Calculated properties

[DFT-HSE06] Ba3Sr2CdO6 (space group C2, monoclinic): calculated band gap = 3.8 eV
[GW (G0W0 from PBEsol)] CaGa2 (space group P6/mmm): density of states within about 0.2 eV of the Fermi level = 0.382 states/eV per atom, mean Fermi velocity = 7.577 10⁵ m/s